Calculated properties

* La/Ta co-substituted Hf$_{0.5}$Zr$_{0.5}$O$_{2}$ (monoclinic, P21/c) with cation fractions of 6.25% and 6.25%, respectively, clamped to the polar phase's (001) plane at +2% biaxial strain, in its own lowest orientation, one quasi-random Hf14Zr14La2Ta2O64 cell: r²SCAN (remark: not checked against measurements) mean static permittivity (at fixed strain) 21.4, static permittivity normal to the film (at fixed strain, with its long axis in the film's plane and its twofold axis in the film's plane) 24.8, mean optical permittivity 4.72, lowest principal static permittivity (at fixed strain) 17.1, middle principal static permittivity (at fixed strain) 21.3, highest principal static permittivity (at fixed strain) 25.8
* the reaction H2* → 2 H* on Al-terminated γ-TiAl(110) precovered with 4.4 N(CH3)2 per nm², 1.37 nm² cell: r2SCAN+rVV10//rev-vdW-DF2 (remark: not checked against measurements; the slab's lower magnetic state isn't used) reaction energy (each species adsorbed separately) -1.72 eV
* Ir(111)-(2×2) with 0.25 ML of O in fcc sites, surface O atom (bonded to Ir, and to Mo of the adsorbate; 0.9 Å above the adsorbate-free surface's top heavy atom) beside reacted MoOCl4 (split into Cl3MoO (on Ir and O) and Cl (on Ir)), coverage 0.98 per nm²: r2SCAN ΔSCF on r2SCAN+rVV10 geometries (remark: its lab check passed, but had no case like this; other products may be lower) core-level O 1s binding energy (from the Fermi level, calibrated to one measured line) 530.30 eV
* zincblende indium phosphide [F$\bar{4}$3m, no. 216], $\mathrm{O_{P}}$-$\mathrm{N_{P}}$, charge 0, spin 1/2, about Cs symmetry, nucleus: O with 3 In at 2.19 to 2.20 Å, part of the defect, 3.15 Å from the atom with the most spin: HSE principal ¹⁷O hyperfine value (smallest in size) -95.3 MHz, principal ¹⁷O hyperfine value (middle in size) -95.6 MHz, principal ¹⁷O hyperfine value (largest in size) -111 MHz, core-polarization part of the isotropic ¹⁷O hyperfine coupling 1.81 MHz